- monoclinic Ba2SmZrO6 (space group #12): GGA-PBEsol Sm-site bond length averaged over the 6 nearest neighbours 2.205 angstrom